Calculated properties

Task: estimate the r2SCAN+rVV10 result for Al at the coincidence interface of Ru(0001) with two sheets of graphene (one solute atom per 0.82 nm², matched at 13:16 surface cells, rotated by 13.9°, graphene strained by -1% and -1%) (remark: not checked against measurements; an idealized interface, with no sites tried inside the graphene).
Answer: free-surface segregation energy from a substitutional site in bulk Ru (negative if bound) (solute on the graphene fracture surface) 3.38 eV

Q: What does DFT (r2SCAN) give for Mo segregated to the coincidence interface between Ru(0001) and N-terminated TaN(0001) in the WC structure (areal solute density 1/1.01 nm⁻², commensurate 16:13 surface cells, θ = 13.9°, ε(TaN) = 2.2%, 2.2%) (remark: not checked against measurements; an idealized interface, with no sites tried inside the TaN; the fracture surfaces are metastable)?
A: The ΔE$_{seg}$ (free surface) for a solute moving from a bulk Ru substitutional site onto the Ru fracture surface, negative if bound is -0.41 eV.